Within r2SCAN, the La-Ag-Li-Mg compound La2Ag4LiMg (space group P4/mmm, tetragonal) is found to have a ΔEf of -0.21 eV per atom.

Within HSE06@PBE, Ca2Ta2O7 (space group Fd-3m) (-0.75% biaxial strain in the (111) plane) is found to have a calculated min. direct gap of 4.311 eV.